Computed values

According to r²SCAN with HSE06 band edges + a polaron self-interaction correction, a gadolinium dopant on a hafnium site (GdHf) in monoclinic hafnium oxide (remark: a charge may not be stable; the host's gap may be too narrow; the carriers probably lie mostly on the host's atoms; this method missed its lab check; 4f levels left out) has a transition level ε(0/1−) measured from the VBM of 0.73 eV and a transition level ε(0/1−) measured down from the CBM of 4.95 eV.